IrAl (Pm-3m), Na(Al)
functional: r2SCAN
Na Bader charge: 0.75 e
local magnetic moment on Na: 0 Bohr magnetons
Ω_rel: 1.7 Å^3
shortest sodium-iridium distance: 2.67 Å
shortest sodium-aluminum distance: 2.96 Å